Calculated properties

We ran r²SCAN on ZrCrMn (Imma, No. 74) and found that its calculated band gap is 0.0 eV.
When YSc8 (I4/mmm, No. 139) is calculated with r²SCAN, the width of the hyperbolic region is 0.00 eV and the avg. Im ε_inter for λ from 800 to 2500 nm is 27.
We ran r²SCAN+rVV10 on Rb2Sn3Cl8 (C2/m, No. 12) and found that its avg. Bader vol. (Rb) is 29.0 Å3, its avg. Bader vol. (Sn) is 22.3 Å3 and its avg. Bader vol. (Cl) is 34.5 Å3.
When BiCdSe2Cl (C2/m, No. 12) is calculated with r²SCAN+rVV10, the conduction-band density-of-states effective mass is 0.34 m₀, the effective density of states in the conduction band at room temperature is 4.9e+18 cm⁻³, the spacing of the two lowest CBs is 0.71 eV, the effective mass of a hole (m*h) is 0.68 m₀, the density of states effective mass of holes is 3.6 m₀ and the NV (300 K) is 1.7e+20 cm⁻³.
We ran r²SCAN on Zr2V3Si (P63/mmc, No. 194) and found that its Zr 4d PDOS at EF (states/eV/Zr atom) is 0.63, its V 3d PDOS at EF (states/eV/V atom) is 0.61 and its Si 3p PDOS at EF (states/eV/Si atom) is 0.18.
When Sr2PtP3 (Fmmm, No. 69) is calculated with r²SCAN, the ⟨q_Bader⟩(Sr) is 1.45 e, the ⟨q_Bader⟩(Pt) is -0.89 e and the ⟨q_Bader⟩(P) is -0.67 e.
We ran r²SCAN+rVV10 on K2CePaSe4 (P2/m, No. 10) and found that its Ce 5d PDOS at EF (states/eV/Ce atom) is 0.32, its Ce 4f PDOS at EF (states/eV/Ce atom) is 0.51, its Pa 6d PDOS at EF (states/eV/Pa atom) is 0.71, its Pa 5f PDOS at EF (states/eV/Pa atom) is 1.06 and its Se 4p PDOS at EF (states/eV/Se atom) is 0.035.
When Tl3HoSc2Te6 (C2/m, No. 12) is calculated with r²SCAN+rVV10, the effective mass of holes at 2° to the ab-plane normal is 0.13 m₀ and the hole effective mass perpendicular to that direction is 0.28 m₀.
When HfFe4Ge2 (P42/mnm) is calculated with r²SCAN, the Hf local moment is -0.19 μ_B and the Fe local moment is 2.58 μ_B.
We ran r²SCAN on HfTi5Rh6 (Immm, No. 71) and found that its B0 is 199 GPa.
When Ag2NiCr3Se8 (R-3m, No. 166) is calculated with r²SCAN, the ⟨q_Bader⟩(Ag) is 0.36 e, the ⟨q_Bader⟩(Ni) is 0.59 e, the ⟨q_Bader⟩(Cr) is 1.24 e and the ⟨q_Bader⟩(Se) is -0.63 e.
We ran r²SCAN on Zr2MoIr (P4/mmm, No. 123) and found that its V/N is 18 Å^3/atom.
We ran r²SCAN on MnCo3N (Pm-3m, No. 221) (remark: metallic, and in good metals electrons carry most of the heat) and found that its ratio of bulk modulus to shear modulus is 1.82, its speed of sound (longitudinal) is 6.99 km/s, its shear sound velocity is 3.94 km/s, its mean sound velocity vm is 4.38 km/s, its θ_Debye is 596 K and its minimal lattice thermal conductivity (k_min) is 1.7 W m-1 K-1.
We ran r²SCAN+U on Sr2FeSnO6 (P4/mmm, No. 123) and found that its Vzz(Sn) is -2.88 ×10²¹ V/m² and its asymmetry parameter η of the Sn EFG tensor is 0.00.
We ran r²SCAN+rVV10 on La4SbAsSe2 (P2/m, No. 10) and found that its electronic density of states at the Fermi level N(EF) is 0.40 per eV per atom.
We ran HSE06 on LiSc3Pa3S8 (R-3m, No. 166) and found that its calculated band gap is 0.0 eV.
We ran r²SCAN on Y2Rh5Zn5 (Pmmm) and found that its Rh–Zn nearest-neighbor distance is 2.50 Å, its shortest Zn–Zn bond length is 2.51 Å and its Y–Zn nearest-neighbor distance is 2.97 Å.
When TlSrScBr6 (P-31c, No. 163) is calculated with r²SCAN+rVV10, the E_f is -1.9 eV atom⁻¹.
When K2RuTe3O12 (R-3m, No. 166) is calculated with HSE06, the calculated band gap is 2.3 eV.
When Ag2CdSnS4 (Pmn21) is calculated with r²SCAN+rVV10, the splitting of the top two valence bands is 0.11 eV.
When Ca2MoF8 (C2/m, No. 12) is calculated with r²SCAN+U shifted to the HSE06 gap, the n(0) is 1.56, the optical permittivity ε_opt is 2.42, the refractive index at a wavelength of 589 nm is 1.57, the Δn(λ → ∞) is 0.031, the Δn at 589 nm is 0.037 and the Abbe number (νd) is 43.
When C18H13BrS (P-1, No. 2) is calculated with r²SCAN+rVV10, the effective mass of electrons is 12.00 m₀.
When Tl3PaU2Te6 (C2/m, No. 12) is calculated with HSE06, the calculated band gap is 0.0 eV.
When ZrNi4In (F-43m) is calculated with r²SCAN, the B0 is 180 GPa.